crystal & symmetry & method & m$_e$* [mₑ] \\
\hline
Rb2NaVCl6 & Fm-3m & r2SCAN+U+rVV10 & 7.00 \\
K4Pd(PO4)2 & C2/m & r2SCAN & 16.00 \\
Rb3(O2)2F & Immm & r2SCAN & 6.90 \\
C$_{20}$H$_{13}$N$_3$S & P$\bar{1}$ & r2SCAN+rVV10 & 2.50 \\
Tm$_4$Si$_2$O$_7$S$_3$ & I4$_1$/amd & r2SCAN & 1.30 \\
Ta$_2$Se$_3$S$_6$ & P$\bar{1}$ & r2SCAN+rVV10 & 1.50 \\
FeMoSbO$_6$ & P4$_2$nm & r2SCAN+U & 6.30 \\
Am$_2$AtBr$_3$ & P6$_3$mc & r2SCAN+rVV10 & 0.53 \\
CaCl2·6H2O & P321 & r2SCAN+rVV10 & 0.47 \\
AgBi$_3$Te$_5$ & C2/m & r2SCAN+rVV10 & 0.29 \\
NaSrI$_3$ & P$\bar{6}$ & r2SCAN+rVV10 & 0.79 \\
C$_{12}$H$_{12}$CoN$_8$O$_2$ & P2$_1$/c & r2SCAN+rVV10 & 13.00 \\
GaAl(PO$_4$)$_2$ & C2 & r2SCAN & 0.58 \\
Cs$_3$Sb$_2$(NO$_3$)$_3$F$_6$ & C2/c & r2SCAN & 4.60 \\
CsSnI3 & P4/mbm & r2SCAN+rVV10 & 0.13 \\
SrCuPdF$_6$ & P312 & r2SCAN & 40.00 \\
InGaN2 & I-42d & r2SCAN & 0.10 \\
vanadium(III) fluoride & P2$_1$/c & r2SCAN+U & 14.00 \\
Ca5Ta4O15 & P-3m1 & r2SCAN & 1.30 \\
PuOsH$_5$ & Cmcm & r2SCAN & 4.50 \\
Rb3SbSe4 & I-43m & r2SCAN+rVV10 & 0.81 \\
EuTa$_2$O$_6$ & Pnma & r2SCAN & 2.10 \\
C$_9$H$_{12}$OS$_5$ & P$\bar{1}$ & r2SCAN+rVV10 & 3.40 \\
LiAc(CO3)2 & C2/c & r2SCAN & 2.80 \\
NaSn$_4$(PO$_4$)$_3$ & R3c & r2SCAN & 2.30 \\
As1 Li2 Rb1 Se4 & I$\bar{4}$2m & r2SCAN+rVV10 & 0.55 \\
RbAuH2 & I4/mcm & r2SCAN & 0.34 \\
chlorobenzoic acid & P2$_1$ & r2SCAN+rVV10 & 5.10 \\
Na3Sm2YS6 & C2/m & r2SCAN & 0.56 \\
RbAgSeCl6 & P312 & r2SCAN+rVV10 & 3.60 \\
Rb$_2$AgPBr$_6$ & Fm$\bar{3}$m & r2SCAN+rVV10 & 0.26 \\
Zn$_2$HfCl$_8$ & C2/m & r2SCAN+rVV10 & 9.40 \\